{"formula": "ordered In0.25Al0.75As", "sg": "P-43m", "case": "P_i defect, alloy with ordered site occupancies", "xc": "r2SCAN with HSE06 band edges", "remark": "a lower state may be missing", "E_ZPL (hole capture, initial charge -1) [eV]": 1.18, "reorganization energy for hole capture by the q = -1 defect [eV]": 0.20, "average phonon energy for hole capture in charge state -1 [meV]": 34, "Huang–Rhys factor S (lower bound, hole capture, q = -1)": 5.9, "classical hole capture barrier (q = -1) [eV]": 1.20, "emission FWHM at 300 K for hole capture in charge state -1 [eV]": 0.25}
{"formula": "ordered Hf0.5Zr0.5O2", "sg": "Pc", "case": "H_i–La_Zr center, polar orthorhombic phase, Hf and Zr in alternate (001) planes, charge -1, spin 1/2, about C1 symmetry, nucleus: Hf with 7 O at 2.06 to 2.23 Å, 3.37 Å from the atom with the most spin", "xc": "DFT-HSE06", "remark": "hardly checked against measurements for such a metal; this charge is never the stable one; the isotropic part lacks core polarization", "isotropic hyperfine coupling constant of ¹⁷⁷Hf [MHz]": 22.7, "¹⁷⁷Hf dipolar HFC A_dip (A∥ = A_iso + 2A_dip) [MHz]": -0.86}
{"formula": "Si dangling bond (backed by two N and one O) with added O near the interface of Si2N2O on Si(001)", "case": "in the amorphous Si2N2O, 3.4 Å away from interface 2", "xc": "DFT-r2SCAN", "remark": "one site in one model; the site was built around H, so may be tight; a lower structure may be missing; the passivant also bonds to other atoms; not checked against measurements", "ΔE_rxn for passivation (ref. molecular O2, E_F at Si midgap, neg. = exothermic) [eV]": -3.43, "defect passivation reaction energy from H2O evolving H2, exothermic negative, E_F at midgap of Si [eV]": -0.95}
{"formula": "amorphous In-Zn mixed oxide with a molar In-to-Zn ratio of 1:2", "case": "O atom (bonded to 4 Zn at 1.94 to 1.99 Å), quenched, defect-free, sample ID 5", "xc": "LAK on r2SCAN geometries", "remark": "such values missed their lab check; a learned potential made the glass", "¹⁷O C_Q [MHz]": 1.60}
{"formula": "GaSb (space group F-43m) doped with 2.7×10²⁰ cm⁻³ Te occupying 1.56% of the Sb sublattice", "case": "periodically arranged neutral impurities, cell dimensions from r2SCAN+rVV10 for the undoped crystal, no spin-orbit interaction", "xc": "TASK on r2SCAN geometries", "remark": "not checked against measurements", "ΔE of the lowest split CBM level (doped minus undoped) [eV]": -0.072, "spectral weight (split conduction band edge, lowest level) [%]": 90, "ΔE of the second-lowest split CBM level (doped minus undoped) [eV]": 0.123, "unfolding weight of the second CBM sublevel in order of increasing energy [%]": 8}
{"formula": "In-Ga-Zn oxide (amorphous, 5:1:6 metal atomic ratio)", "case": "Zn atom (neighbours O at 1.92, 1.97, 1.97 and 2.04 Å; nearest metal Zn at 2.67 Å; 3.81 Å from the defect) at interstitial H (charge +1; as a hydroxyl; nearest metals Ga at 2.4 Å, In at 2.6 Å, Zn at 2.9 Å, In at 3.1 Å and In at 3.2 Å)", "xc": "LAK on r2SCAN geometries", "remark": "such values missed their lab check; a learned potential made the glass", "C_Q(⁶⁷Zn) [MHz]": 22.8, "asymmetry parameter η of the electric field gradient tensor": 0.70}
{"formula": "gaseous AlCpCl", "case": "name: chloro(cyclopentadienyl)aluminium", "xc": "binary-encounter-Bethe (BEB) theory on Hartree-Fock orbitals with an ωB97M-V threshold", "remark": "this method missed its lab check", "maximum total electron-impact ionization cross section [Å²]": 16.7}
{"formula": "amorphous In-Ga mixed oxide with a molar In-to-Ga ratio of 1:2", "case": "Ga atom (bonded to 4 O; 3.12 Å from the defect) at interstitial H (charge -1; as a hydroxyl; nearest metals Ga at 2.4 Å, In at 2.7 Å, Ga at 2.8 Å, Ga at 3.1 Å and Ga at 3.2 Å)", "xc": "LAK on r2SCAN geometries", "remark": "such values missed their lab check; a learned potential made the glass; metals trap two of the electrons, and in HSE06 such forms are almost never as stable as charge +1; includes a lasting rearrangement of the glass", "nuclear quadrupole coupling constant C_Q of ⁷¹Ga [MHz]": -29.0}
{"formula": "MoF6* → MoF5* + F* on the Si-terminated Mo3Si(110) surface with 5.9 CH3/nm² preadsorbed", "case": "periodic surface cell of 1.35 square nanometres", "xc": "harmonic transition-state theory on optB88-vdW//rev-vdW-DF2", "remark": "the same calculation in rev-vdW-DF2 missed its lab check on clean surfaces' barriers; the layer rearranges into a higher form than its reference, and a lower one may exist; any barrier to entering the layer is left out; DFT didn't follow the whole path; may be too fast, as any rise to the separated fragments isn't counted", "decadic logarithm of the reactive sticking coefficient at 300 °C in the absence of blocking by the layer": 0.0}
{"formula": "cubic zinc sulphide", "case": "H_i defect, charge +1, C3v symmetry, further mode above the host's phonon bands: the highest of 2, largest on an S with 4 Zn as neighbours", "xc": "DFT-r2SCAN", "ν_harm [1/cm]": 370}
{"formula": "a free-standing (001) film of 6 cation layers cut from polar orthorhombic (Pca21) ZrO2", "case": "polar axis c, with 1 × (O replaced by N on the positive face and O replaced by F on the negative face) per 27 Å² cell", "xc": "HSE06 on r2SCAN+rVV10 geometries", "remark": "not checked against measurements; rough, as the bare film leaves this phase", "energy change from the bare film (per pair of charges put on the faces, taking up HF and NH3 and giving off H2O, negative if favorable) [eV]": 2.483}
{"formula": "amorphous In-Ga mixed oxide with a molar In-to-Ga ratio of 1:5", "case": "Ga atom (neighbours O at 1.90, 1.90, 1.95 and 2.05 Å; H at 1.66 Å; nearest metal Ga at 2.86 Å; 1.66 Å from the defect) at an O vacancy holding two H (charge 0; as two H on metals; the missing O was bonded to 3 Ga; nearest metals Ga at 2.0 Å, Ga at 2.1 Å, Ga at 2.5 Å, Ga at 3.4 Å and In at 3.5 Å)", "xc": "DFT-r2SCAN", "remark": "such values missed their lab check; a learned potential made the glass; the sign means little, as η is near 1", "nuclear quadrupole coupling constant C_Q of ⁷¹Ga [MHz]": 10.5, "asymmetry parameter η of the electric field gradient tensor": 0.99}
{"formula": "wurtzite Zn0.67Mg0.33O with La on 4.17% of the cation sites and compensating vacancies on 2.08% of the cation sites", "case": "stress-free, one quasi-random Zn29Mg16La2O48 cell, uniform polarization reversal through the layered hexagonal structure", "xc": "DFT-r2SCAN", "remark": "not checked against measurements", "energy barrier for polarization reversal [meV per formula unit]": 47.9, "energy of the switched state referenced to the as-built state, dopants staying on the same sites [meV per formula unit]": 1.0, "P_s along c (ΔP/2) [μC/cm²]": 73.5}
{"formula": "the gas-phase dissociative electron attachment e⁻ + BMe2(NC4H8) → BMe2 + NC4H8⁻", "case": "ligand: pyrrolidino", "xc": "B2GP-PLYP-D3(BJ)//ωB97X-D3(BJ)", "remark": "not checked against measurements", "reaction threshold energy from thermochemistry at 0 K [eV]": 4.75}
{"formula": "cyclo[CH2CH2CH2CH2CH]* → cyclo[CH2CH2CH2CHCH]* + H* on the Al-terminated (100) surface of NiAl", "xc": "RPBE//rev-vdW-DF2", "remark": "not checked against measurements", "reaction energy with each species adsorbed separately [eV]": -0.27}
{"formula": "amorphous In-Ga-Zn oxide (In:Ga:Zn = 4:1:1)", "case": "O atom (bonded to 3 In and 1 Ga; 2.81 Å from the defect) at an O vacancy holding one H (charge -1; as H on metal; the missing O was bonded to 3 In; nearest metals In at 2.0 Å, In at 2.1 Å, In at 2.3 Å, In at 3.1 Å and In at 3.3 Å)", "xc": "LAK on r2SCAN geometries", "remark": "such values missed their lab check; a learned potential made the glass; metals trap two of the electrons, and in HSE06 such forms are almost never as stable as charge +1; includes a lasting rearrangement of the glass; the sign means little, as η is near 1", "¹⁷O C_Q [MHz]": -2.22}